| Compound | Symmetry | Functional | Result |
|---|---|---|---|
| As1 N1 O1 Pu2 | P3m1 | r2SCAN | net magnetic moment μ 1.60 μ_B/atom |
| Al1 Mg2 Pt4 Y1 | R-3m | r2SCAN | Fermi-level DOS including spin-orbit effects 0.37 per eV per atom; cohesive energy including spin-orbit coupling 4.94 eV/atom |
| La3 Sb5 Ti1 | P6_3/mcm | r2SCAN+rVV10 | barycentre of the filled part of the Sb 5s band referenced to the Fermi energy -9.24 eV; n(Sb 5p) per atom summed over filled states 3.5; barycentre of the filled part of the Sb 5p band referenced to the Fermi energy -2.49 eV |
| Au5 Mg1 | C2/m | r2SCAN | volume per atom 17.4 Å³/atom |